Formula; Symmetry; Case; Theory; Remark; a_iso(¹¹⁹Sn) [MHz]; Anisotropic ¹¹⁹Sn hyperfine coupling constant b (A∥ = a + 2b) [MHz]
rutile SnO2; P42/mnm; Nb on Sn's site next to Zn on Sn's site, charge +1, spin 1, about C1 symmetry, nucleus: Sn with 6 O at 2.02 to 2.20 Å, 4.93 Å from the atom with the most spin; HSE06; the isotropic part lacks core polarization; 68.0; 3.04